Calculated properties

Crystal, Case, Functional, Remark, Result
"bare tetragonal W2N(001), of the β-Mo2N type", "reaction MoO2Cl2 → MoO2Cl* + Cl*, 1.46 nm² cell, gas at 10 Pa", transition-state theory on rev-vdW-DF2//r2SCAN+rVV10, this method missed its lab check on sticking probabilities; a lower path may exist; its electronic state is in doubt; the slab has a lower form, "Arrhenius activation energy of the reaction from the adsorbed state (250 °C) 0.46 eV; log10 of the rate constant of the reaction from the adsorbed state in s⁻¹ (250 °C) 8.6; log10 of the forward rate per site in s⁻¹, ignoring the reverse reaction (250 °C) 4.2"
pristine (100) surface of TiN, "reaction C2H3O2* + H2O → AcOH + OH* at a full inhibitor layer of acetic acid (bound by AcOH → C2H3O2* + ½ H2; 5.6 per nm²), surface cell area 1.78 nm², p = 10 Pa", transition-state theory on rev-vdW-DF2//r2SCAN+rVV10, r2SCAN+rVV10 missed its lab check on layers' densities and losses; a higher saddle may lie on the way; the saddle may be that of another motion; the top comes before the co-reactant splits, Arrhenius activation energy of the reaction from the adsorbed state (250 °C) 1.33 eV; log10 of the rate constant of the reaction from the adsorbed state in s⁻¹ (250 °C) -0.1; log10 of the reverse rate constant in s⁻¹ (250 °C) 11.9; log10 of the reaction probability per collision (250 °C) -12.0
amorphous Ta2O5 with 4.7 OH per nm², "reaction [C4H9O3P]H* + HfCl4 → [C4H9O3P]HfCl3* + HCl at a full inhibitor layer of butylphosphonic acid (bound by BuPO3H2 + OH* → PC4H10O3* + H2O; 4.7 per nm²), 1.27 nm² cell, gas at 10 Pa", transition-state theory on HSE06-D3(BJ)//r2SCAN+rVV10, not checked against measurements; one patch of a glass that a learned potential made; the slab has a lower form; with estimated vibrations, Arrhenius activation energy of the reaction from the adsorbed state (250 °C) 0.88 eV; log10 of the rate constant of the reaction from the adsorbed state in s⁻¹ (250 °C) 2.9; log10 of the reaction probability per collision (250 °C) -9.0
amorphous Si3N4 with 4.3 NH2 and 4.3 NH per nm², "reaction N-H* + MoO2Br2 → N-MoO2Br* + HBr at a full inhibitor layer of acetic acid (bound by AcOH + NH2* → C2H3O2* + NH3; 4.3 per nm²), less one molecule per cell,, 1.16 nm² cell, gas at 10 Pa", transition-state theory on HSE06-D3(BJ)//r2SCAN+rVV10, not checked against measurements; its edge-sharing tetrahedra may be unusually reactive; one patch of a glass that a learned potential made; the slab has a lower form; with estimated vibrations, Arrhenius activation energy of the reaction from the adsorbed state (400 °C) 1.32 eV; log10 of the rate constant of the reaction from the adsorbed state in s⁻¹ (400 °C) 3.4; log10 of the reverse rate constant in s⁻¹ (400 °C) 11.2; log10 of the reaction probability per collision (400 °C) -3.3